First-principles data

Calculations on a Ga atom (bonded to 4 O; to 5 O without the defect; 3.70 Å from the defect) at interstitial H (charge -1; as a hydroxyl; nearest metals Ga at 2.3 Å, Ga at 2.6 Å, Ga at 2.7 Å, Zn at 3.0 Å and Ga at 3.2 Å) in amorphous oxide of Ga and Zn in the atomic ratio 5:1 with HSE06 on r2SCAN geometries (remark: such values missed their lab check; a learned potential made the glass; metals trap two of the electrons; includes a lasting rearrangement of the glass) yield a gallium-71 quadrupolar coupling C_Q of -20.2 MHz.